When the recoil ejection of HfBr2 from the surface of reconstructed bare m-HfO2 (001), with O swapped for 2 Br at 2.8 nm⁻² (kick along the outward normal to the group HfBr2 as a whole with ligands that it shared with its neighbours, which has 3 Hf-O and 2 Br-Hf bonds to the surface and whose Hf lies 2.47 Å below the highest atom, 1.06 nm² cell at 0 K, one trajectory after a recoil of 11.77 eV, the departing fragment being the kicked atoms with any ligands that hung on them, less any that have broken away) is calculated with r²SCAN molecular dynamics (remark: may be off, as the trajectory didn't conserve energy well), the normal kinetic energy of the departing fragment at 284.03 fs is 0.55 eV and the normal kinetic energy of the departing fragment at 380.03 fs is 0.53 eV.